DFT results

## NbTa2W (P4/mmm)
r2SCAN results
spectral width of the hyperbolic regime: 0.00 eV
mean imaginary part of the interband dielectric function from 800 to 2500 nm: 21

## AuGaMg (P-62m)
r2SCAN results
spectral width of the hyperbolic regime: 0.00 eV
mean imaginary part of the interband dielectric function from 800 to 2500 nm: 55

## Ag5MgSc6 (Immm)
r2SCAN results
spectral width of the hyperbolic regime: 0.00 eV
mean imaginary part of the interband dielectric function from 800 to 2500 nm: 21

## Ag2MgSb (I4/mmm)
r2SCAN results
spectral width of the hyperbolic regime: 0.00 eV
mean imaginary part of the interband dielectric function from 800 to 2500 nm: 28

## Co3SiY2 (P63/mmc)
r2SCAN results
spectral width of the hyperbolic regime: 0.00 eV
mean imaginary part of the interband dielectric function from 800 to 2500 nm: 36

## Mo4RuZr9 (P63/mmc)
r2SCAN results
spectral width of the hyperbolic regime: 0.00 eV
mean imaginary part of the interband dielectric function from 800 to 2500 nm: 62

## NbPtTa6 (Amm2)
r2SCAN results
spectral width of the hyperbolic regime: 0.00 eV
mean imaginary part of the interband dielectric function from 800 to 2500 nm: 69

## BaS2Y (R-3m)
r2SCAN+rVV10 results
spectral width of the hyperbolic regime: 0.00 eV
mean imaginary part of the interband dielectric function from 800 to 2500 nm: 2.1

## MoTa2Ti4 (P-1)
r2SCAN results
spectral width of the hyperbolic regime: 0.00 eV
mean imaginary part of the interband dielectric function from 800 to 2500 nm: 54

## BaScSe2 (R-3m)
r2SCAN+rVV10 results
spectral width of the hyperbolic regime: 0.00 eV
mean imaginary part of the interband dielectric function from 800 to 2500 nm: 4.2

## Ga8Ni3Pd2 (Cmmm)
r2SCAN results
spectral width of the hyperbolic regime: 0.00 eV
mean imaginary part of the interband dielectric function from 800 to 2500 nm: 37

## LaCoNi2 (R-3m)
r2SCAN results
spectral width of the hyperbolic regime: 0.00 eV
mean imaginary part of the interband dielectric function from 800 to 2500 nm: 35